Computed values

Compound	Case	Method	Remark	Transition level above valence band of 4H-SiC (+1/0) [eV]
Si_C defect near the SiO$_2$/4H-SiC(11$\bar{2}$0) interface after nitridation of the SiO$_2$	3.8 Å into the 4H-SiC from interface 2, at a site bonded to 4 Si	DFT (r2SCAN)	one site in one model; the same calculation in HSE06 missed its lab check	0.17